First-principles data

When Ir_In in zinc-blende InP (in the q = +2 charge state) is calculated with DFT-r2SCAN, the Bader charge of P (mean over 4 atoms 2.3 Å from the defect's centre) is -0.46 e, the Bader charge of In (mean over 8 atoms 4.1 Å from the defect's centre) is 0.81 e and the Bader charge of In (mean over 3 atoms 4.2 Å from the defect's centre) is 0.81 e.